Computed values

* Ru-Ti compound RuTi (Pm3̄m, no. 221), chlorine trapped by the titanium vacancy: RPBE on rescaled r²SCAN geometries (remark: not checked against measurements) base-10 logarithm of the number of vacancies per host atom needed to bind half of the chlorine atoms at 100 °C -52.6, base-10 logarithm of the number of vacancies per host atom needed to bind half of the chlorine atoms at 400 °C -29.9, base-10 logarithm of the number of vacancies per host atom needed to bind half of the chlorine atoms at 800 °C -19.3